Computed values

low-density non-crystalline InGaZnO4 (mass density 5.24 g/cm³), O atom (neighbours Ga at 1.88 Å (which has 4 O), Ga at 1.92 Å (5 O), In at 2.11 Å (4 O); 3.41 Å from the defect) at an O vacancy (charge 0; the missing O was bonded to 2 In and 2 Zn; nearest metals In at 1.8 Å, In at 2.2 Å, Zn at 2.5 Å and Zn at 2.6 Å); DFT-r2SCAN (remark: such values missed their lab check; a learned potential made the glass); nuclear quadrupole coupling constant C_Q of ¹⁷O: 3.36 MHz; asymmetry parameter η of the electric field gradient tensor: 0.78